Calculated properties

With hybrid DFT (HSE06), we obtain for the Ru_Hf defect in monoclinic hafnia (charge -1, spin 1/2, about C1 symmetry, nucleus: O with 3 Hf at 2.08 to 2.13 Å, 2.66 Å from the atom with the most spin) an isotropic ¹⁷O hyperfine coupling a of -25.5 MHz, an axial ¹⁷O hyperfine coupling b (A∥ = a + 2b) of -6.75 MHz, a quadrupole coupling eQVzz/h of ¹⁷O of 1.49 MHz, a field-gradient asymmetry η of 0.47, a net spin on the atom (in its Voronoi cell) of 0.044 electrons and a net s spin on the atom (in its PAW sphere) of 0.003 electrons.

Calculations on the C_O-F_i complex in α-quartz silicon dioxide (charge 0, spin 1/2, about C1 symmetry, nucleus: O with 2 Si at 1.61 Å, 2.86 Å from the atom with the most spin) with DD-PBE0 on HSE06 geometries yield an isotropic ¹⁷O hyperfine coupling a of -3.69 MHz, an axial ¹⁷O hyperfine coupling b (A∥ = a + 2b) of -3.06 MHz, a quadrupole coupling eQVzz/h of ¹⁷O of -5.15 MHz and a net spin on the atom (in its Voronoi cell) of 0.017 electrons.